{"compound": "Sc6Ir5Al", "space_group": "Immm, No. 71", "method": "r²SCAN", "nearest neighbours (Sc–Ir) [Å]": 2.77, "nearest neighbours (Sc–Al) [Å]": 2.83}
{"compound": "CrCmPoO6", "space_group": "P-31c, No. 163", "method": "r²SCAN", "nearest neighbours (Cr–O) [Å]": 1.95, "nearest neighbours (Po–O) [Å]": 2.09, "nearest neighbours (Cm–O) [Å]": 2.38}
{"compound": "Tb4Ni10Ga21", "space_group": "C2/m, No. 12", "method": "r²SCAN", "nearest neighbours (Ni–Ga) [Å]": 2.34, "nearest neighbours (Tb–Ga) [Å]": 2.86}
{"compound": "C6H10N3O11P2Tb", "space_group": "C2/c, No. 15", "method": "r2SCAN+rVV10", "nearest neighbours (Tb–O) [Å]": 2.26}
{"compound": "Zr2Co2Pt", "space_group": "P4/mbm, No. 127", "method": "r²SCAN", "nearest neighbours (Co–Co) [Å]": 2.32, "nearest neighbours (Zr–Co) [Å]": 2.56, "nearest neighbours (Co–Pt) [Å]": 2.74}
{"compound": "PbHgPaBr6", "space_group": "P-31c, No. 163", "method": "r2SCAN+rVV10", "nearest neighbours (Pa–Br) [Å]": 2.81, "nearest neighbours (Pb–Br) [Å]": 3.02, "nearest neighbours (Hg–Br) [Å]": 3.47}
{"compound": "La2O(CN2)2", "space_group": "C2/c, No. 15", "method": "r²SCAN", "nearest neighbours (C–N) [Å]": 1.23, "nearest neighbours (La–O) [Å]": 2.41}
{"compound": "LaGaF6", "space_group": "R-3m, No. 166", "method": "r²SCAN", "nearest neighbours (Ga–F) [Å]": 1.88, "nearest neighbours (La–F) [Å]": 2.58}